Calculated properties

## Mg<sub>2</sub>NaKP<sub>2</sub> (space group No. 99), tellurium incorporated on the phosphorus sublattice (TeP) (site 2 of 2), 1 of 8 replaced
HSE results
remark: doubtful: the cells may be in different spin or electronic states, so their differences needn't come from the stated change
calculated width of the largest electronic gap close to E<sub>F</sub>: 1.862 eV